First-principles data

crystal  system  theory  remark  ΔEB(O 1s) relative to the perfect crystal [eV]
wurtzite ZnO  Mg_Zn-V_Zn complex, charge -2, atom: O with 1 Mg at 1.88 Å and 2 Zn at 1.88 Å, 1.9 Å from the defect  PBEsol ΔSCF on r²SCAN geometries  such values missed their lab check  -1.92